compound; symmetry; case; functional; remark; result
A-site-ordered perovskite CaCu3Mn4O12; -; -; r2SCAN; doubtful: the run may have ended in a false, metastable or unconverged electronic or spin state; calculated occupied-unoccupied gap 0.099 eV
In4As3Sb; Pmm2; -; HSE06; -; calculated occupied-unoccupied gap 0.072 eV
YAgPd6O8; Pm-3; neutral Pd vacancy, 32-atom cell; vdW-DF-cx; -; calculated occupied-unoccupied gap 0.000 eV
Ba2LaRuO6; P-1; neutral lanthanum antisite on the barium site, 30-atom cell; r²SCAN0; not the ground state; "calculated occupied-unoccupied gap 0.000 eV; total magnetic moment per cell 8 Bohr magnetons; maximum site-projected spin moment 2.197 Bohr magnetons"
cubic TiS2; Fd-3m; Ni substituting for Ti, 1 in 16; WC; -; calculated occupied-unoccupied gap 0.000 eV
ZrSnS2Se2; C2/m; Pt substituting for Sn, 1 in 6; vdW-DF2; -; calculated occupied-unoccupied gap 0.088 eV
CsSc3Cu2Te6; C2/m; neutral scandium antisite on the tellurium site (next to 3 Cu and 2 Sc), 36-atom cell; HSE06; doubtful: the moment doesn't fit the electron count, so bands are partly filled on this k-mesh; "calculated occupied-unoccupied gap 0.000 eV; total magnetic moment per cell 2.502 Bohr magnetons; maximum site-projected spin moment 0.883 Bohr magnetons"
ST12 germanium; -; substitutional cadmium (site 1 of 2), 1 in 48; GFN1-xTB (tight binding); -; calculated occupied-unoccupied gap 0.000 eV
TaP (tantalum phosphide); I41md; phosphorus-site chlorine, 1 in 18; HSE06; -; calculated occupied-unoccupied gap 0.000 eV
Ga2AlAsSb2; P2; antimony-site tin (site 3 of 3), 1 in 8; HSE06; -; calculated occupied-unoccupied gap 0.000 eV
In4Se3S; P63mc; sulfur-site chlorine, 1 in 6; HSE06+D3(BJ); doubtful: a missing or small moment may come from starting with too little spin, or none; calculated occupied-unoccupied gap 0.000 eV
In2Ga4P3Sb3; P3m1; neutral P vacancy (next to 1 Ga and 3 In), 48-atom cell; HISS; -; calculated occupied-unoccupied gap 0.000 eV